Zn$_{3}$Cu$_{6}$As$_{4}$S$_{12}$ (No. 1) was studied in r2SCAN+rVV10, where its net magnetic moment μ equals 0.00 Bohr magnetons per atom.